Crystal & Case & Functional & Remark & Net Rh growth per cycle (400 °C) [atoms/nm²] \\
\hline
Rh(Me-amd)(CO)$_{2}$/O$_{2}$ process for thermal Rh ALD on Rh(111) & doses: 10 Pa for 2 s then 100 Pa for 10 s, with 5 s purges, Me-amd: N,N'-dimethylacetamidinate & a mean-field microkinetic model on r2SCAN+rVV10//rev-vdW-DF2 (worse than guessing on published processes) & this model missed its lab check; the model has no sink for the precursor's carbon, so any that stays limits growth; the slab's lower magnetic state isn't used; unlimited, CVD-like growth from an endless supply of gas, with solid C favoured & 13 \\